Simulation summary

## InGaZnO₄ (amorphous, quench rate = 270 K/ps), O atom (neighbours Zn at 1.88 Å (which has 4 O), In at 2.15 Å (5 O), In at 2.21 Å (6 O), In at 2.49 Å (6 O)), quenched, defect-free, sample ID 4, 1 eV broadening applied, energy calibrant: measured ZnO peak
LAK with a full core hole on r²SCAN geometries results
remark: not checked against measurements; a learned potential made the glass
cross section at the 1st of 4 maxima in the O K-edge NEXAFS spectrum: 0.98 Mb
absolute height of the 2nd of 4 peaks in the oxygen K-edge absorption spectrum: 0.81 Mb
O K-edge XANES intensity at the top of peak 3 of 4 (as a cross section): 0.64 Mb
σ_abs at the 4th of 4 O K-edge maxima: 0.37 Mb